DFT results

Hf2SrBaO6 (Fm-3m) / GGA-PBE / mean electron mass: 0.48 m_e